transition-state theory on optB88-vdW//r²SCAN+rVV10 predicts that bis(ethylcyclopentadienyl)ruthenium adsorbed on a full inhibitor layer of 3-hexyne (bound by hexyne + H* → C6H11*; 2.5 per nm²), less one molecule per cell, on amorphous HfO2 with 6.7 OH per nm² (1.19 nm² cell, gas at 10 Pa) (remark: not checked against measurements; crowded by its periodic images; one patch of a glass that a learned potential made; with estimated vibrations) has a log10 of the equilibrium fractional coverage by the intact molecule, ignoring reactions (250 °C) of -2.8.

PBEsol (partly with r²SCAN force constants) + T-matrix and Boltzmann transport gives Zr on the Mg site in rock-salt magnesium monoxide (charge +2, no free-carrier scattering, 1e20 defects/cm³) (remark: the same calculation in r2SCAN missed its lab check on dopants that give free carriers; the defect's scattering is probably a little low) a lattice thermal conductivity at 300 K (free paths limited by boundaries to 20 nm) of 15.9 W/(m K), a lattice thermal conductivity at 300 K (free paths limited by boundaries to 100 nm) of 23.9 W/(m K) and a lattice thermal conductivity at 300 K (free paths limited by boundaries to 1000 nm) of 31.5 W/(m K).

rev-vdW-DF2 predicts that *AlH(CH3)2Br → *Al(CH3)2Br + *H on Al3Ta(110) (Al-terminated) (remark: this method missed its lab check) has an activation barrier from the adsorbed reactant of 0.35 eV.

transition-state theory on optB88-vdW//r²SCAN+rVV10 predicts that hexamethyldisilazane adsorbed on bare Cu(111) surface (0.88 nm² cell, gas at 10 Pa) (remark: not checked against measurements; crowded by its periodic images) has a log10 of the equilibrium fractional coverage by the intact molecule, ignoring reactions (250 °C) of -4.2.

r²SCAN + Landauer transport predicts that the interface between NaCl-type TaC(001) and fcc Ir(111) (listed from the bottom up, matched at 10:15 surface cells, strained by up to 1.9%, each crystal's close-packed rows turned from the last one's by 4°) (remark: this method missed its lab check on sharp joins of pure metals; an idealized interface) has a specific resistance of 1.64 fΩ m², a mean electron reflection probability (incident from the lower TaC) of 56.3 %, a mean electron reflection probability (incident from the upper Ir) of 78.1 % and a Landauer conductance per area of 0.4092 ×10¹⁵ S/m².

LDA on PBEsol geometries predicts that randomly located tantalum vacancy defects (V_Ta) in tantalum disilicide (TaSi2) (No. 180) (5.8 per 100 lattice sites, or 17% of the Ta sites) has a density of states at the Fermi level of 0.30 states/(eV atom).

harmonic transition-state theory on rev-vdW-DF2 gives hydrogen abstraction from N2H4* by acac*, yielding NH2NH* and Hacac*, on Ru(0001) (Hacac: acetylacetone (enol), acac: acetylacetonate) (remark: this method missed its lab check on barriers; close to its periodic image, so may depend on the cell's size) a log10 of the backward rate constant in s⁻¹ (300 °C, per site at unit coverages) of 10.7.

DFT (r2SCAN) predicts that an O atom (bonded to 1 In and 2 Ga; 2.58 Å from the defect) at an O vacancy (charge 0; the missing O was bonded to 1 In, 2 Ga and 1 Zn; nearest metals Ga at 1.5 Å, Zn at 1.7 Å, Ga at 2.4 Å, In at 2.5 Å and In at 3.5 Å) in amorphous InGaZnO4 (cooled at 270 K/ps) (remark: not checked against measurements; a learned potential made the glass; with the core hole its sign may differ) has an initial-state O 1s binding-energy shift (relative to its element's mean in the defect-free film) of 0.27 eV and an initial-state O 1s binding-energy shift (relative to the same atom without the defect) of -0.01 eV.

CCSD(T)//ωB97X-D3(BJ) gives gaseous SiH2(tBu) (name: (tert-butyl)dihydridosilicon) (remark: not checked against measurements) a vertical ionization energy of 7.89 eV, an adiabatic ionization energy of 6.90 eV, a vertical electron affinity of 0.78 eV and an anion vertical detachment energy of 1.83 eV.

rev-vdW-DF2 predicts that the band of the symmetric C-H stretch of CH3 bonded to N (2 modes per cell) at the reacting site after the step O-H* + O-Hf(C5H5)(NMe2)2* → (O)2Hf(C5H5)(NMe2)* + HNMe2 (earlier: HfCp(NMe2)3 binds at O-H and loses NMe2 as HNMe2) on amorphous SiO2 with 4.1 OH per nm² (1.5 nm² cell) (remark: one small patch, and a learned potential made the glass; the product may have lower forms) has a mean length of the stretching bonds of 1.109 Å.

hybrid DFT (HSE06) gives Ge on the Si site adjacent to a N vacancy in β-trisilicon tetranitride (No. 176) (on the N site with 3 Si neighbours at a mean 1.73 Å, net spin 0 μB at charge +3 and 1 μB at charge +2) (remark: one charge is never the lowest (negative U)) a mass-weighted displacement ΔQ between the charge states (+3/+2) of 6.40 amu^½ Å and a largest displacement of an atom between the charge states (+3/+2) of 0.72 Å.

r²SCAN+rVV10 gives one Ar atom in amorphous Ta2O5 (at one cell's lowest site, centred 2.35 Å from the nearest atom of the undisturbed glass, closest contact Ar to O 2.63 Å, at rest) (remark: a learned potential made the glass) a Bader charge of Ar of 0.00 e, a largest displacement of an atom of the glass of 0.30 Å and a strain energy of the glass of 0.24 eV.

r²SCAN on r²SCAN+rVV10 geometries gives a surface Si atom (bonded to 4 Ni, and to C of the adsorbate; 0.1 Å above the adsorbate-free surface's top heavy atom) beside intact adsorbed CF on bare NiSi (010) substrate (Pnma axes, b < a, c) (coverage 0.89 per nm²) (remark: the thin slab distorts; the surface is metastable, as it has a lower form; a bond of the surface opens) a Bader charge of Si (ground state) of 1.05 e and a Bader charge of Si (with the core hole, counting its charge) of 0.20 e.

LAK on r²SCAN geometries predicts that an O atom (bonded to 4 In; to 3 In without the defect; 2.62 Å from the defect) at interstitial H (charge -1; as H on metal; nearest metals Ga at 1.7 Å, In at 2.0 Å, In at 2.7 Å, Ga at 3.0 Å and In at 3.6 Å) in amorphous In-Ga oxide (In:Ga = 1:1) (remark: such values missed their lab check; a learned potential made the glass; usually not the lowest form at this charge) has a quadrupole coupling C_Q of ¹⁷O of -2.13 MHz.

CCSD(T)//ωB97X-D3(BJ) gives the gas-phase dissociative ionization e⁻ + SnH2(vinyl) → SnH2 + C2H3⁺ + 2 e⁻ (remark: not checked against measurements) a thermochemical threshold energy at 0 K of 10.68 eV.

LAK on r²SCAN geometries gives an O atom (bonded to 3 Ga; 1.57 Å from the defect) at interstitial H (charge +1; as a hydroxyl; nearest metals Ga at 2.4 Å, Ga at 2.5 Å, Ga at 2.6 Å, Ga at 2.6 Å and Ga at 2.7 Å) in amorphous Ga2O3 (remark: such values missed their lab check; a learned potential made the glass) a quadrupole coupling C_Q of ¹⁷O of 4.34 MHz.

ωB97X-D3(BJ) gives gaseous Ge(O)Me (name: methyloxogermanium) a Hirshfeld charge on the Ge atom of 0.41 e, a Hirshfeld charge on the O atom of -0.41 e, a Hirshfeld charge on the methyl ligand of 0.00 e, a Hirshfeld spin population on the Ge atom of 0.44, a Hirshfeld spin population on the O atom of 0.33 and a Hirshfeld spin population on the methyl ligand of 0.23.

rev-vdW-DF2 predicts that adsorbed AlHF2 on W(110) has a zero-point energy change on adsorption of 0.03 eV, a net Bader charge on the adsorbate of -0.33 e, a work function change on adsorption (one adsorbate per 1.14 nm²) of 0.51 eV and a highest harmonic wavenumber of the adsorbate of 1525 cm-1.

PBEsol (partly with r²SCAN force constants) + T-matrix and Boltzmann transport predicts that Zn on the Si site in 3C-carborundum (No. 216) (neutral, 2 unpaired electrons, 1e20 defects/cm³) (remark: the same calculation in r2SCAN missed its lab check; leaves out scattering by the defect's spin or reorientation; rough, as its spin state depends on the k-points) has a mean phonon-defect scattering rate from the force-constant change alone (2 THz) of 0.91 ns⁻¹, a mean phonon-defect scattering rate from the force-constant change alone (3 THz) of 5.7 ns⁻¹, a mean phonon-defect scattering rate from the force-constant change alone (4 THz) of 25 ns⁻¹, a mean phonon-defect scattering rate from the force-constant change alone (6 THz) of 180 ns⁻¹, a mean phonon-defect scattering rate from the force-constant change alone (8 THz) of 140 ns⁻¹ and a mean phonon-defect scattering rate from the force-constant change alone (12 THz) of 99 ns⁻¹.

r²SCAN+rVV10 gives HfO2:Sc,Ta (6.25 and 6.25 cat%, respectively) in the monoclinic P21/c phase (stress-free, one quasi-random Hf28Sc2Ta2O64 cell) (remark: not checked against measurements) a shortest edge of the pseudocubic cell of 5.079 Å, a middle edge of the pseudocubic cell of 5.172 Å and a longest edge of the pseudocubic cell of 5.250 Å.

harmonic transition-state theory on rev-vdW-DF2 predicts that the reaction IrCl(CO)3* + SiI3* → Ir(CO)3* + SiClI3* on Si-terminated IrSi(011) (axes b < a < c) (remark: this method missed its lab check on barriers; further bonds break past the saddle) has a log10 of the forward rate constant in s⁻¹ (200 °C, per site at unit coverages) of 0.8, a log10 of the forward rate constant in s⁻¹ (300 °C, per site at unit coverages) of 2.9, a log10 of the forward rate constant in s⁻¹ (400 °C, per site at unit coverages) of 4.3 and a log10 of the backward rate constant in s⁻¹ (300 °C, per site at unit coverages) of 12.2.

HISS predicts that an O vacancy near the interfaces of HfO2 over SiO2 on Si(001) (4.5 Å into the amorphous HfO2 from interface 2, the first interface of SiO2 with HfO2, total charge 0, reaction: the O vacancy + H2 → 2 H on its cations) (remark: one path at one site in one model; not checked against measurements) has a forward barrier of 0.35 eV, a reverse barrier of 2.18 eV and a reaction energy (final less initial state) of -1.83 eV.

DFT (PBEsol) gives Mg-substituted m-phase Hf0.5Zr0.5O2 (P21/c) with a Mg cation fraction of 6.25% and a compensating O-vacancy fraction of 3.12% (clamped to the polar phase's (001) plane at -2% biaxial strain, in its own lowest orientation, one quasi-random Hf15Zr15Mg2O62 cell) (remark: not checked against measurements) a calculated band gap (counting any defect levels) of 3.78 eV.

RPBE predicts that the Al vacancy on Al-terminated θ-CuAl2(110) (top atoms shifted to the lowest form found in the cut's own cell) (remark: not checked against measurements) has an effective formation energy (against the bulk, stoichiometric crystal at 300 °C) of 0.36 eV.